Computed values

According to r²SCAN+rVV10, Hg2ZnF4 (C2/c) has a cell volume per atom of 15.4 Å³ per atom.